gaseous BCl3(PH3), name: trichloro(phosphine)boron by ωB97M-V//ωB97X-D3(BJ) => H 1s share of the extra electron's orbital in the relaxed anion 30 %, P 3p share of the extra electron's orbital in the relaxed anion 24 %, Cl 3p share of the extra electron's orbital in the relaxed anion 11 %, B 2p share of the extra electron's orbital in the relaxed anion 9 %, B 2s share of the extra electron's orbital in the relaxed anion 7 %, P 3s share of the extra electron's orbital in the relaxed anion 6 %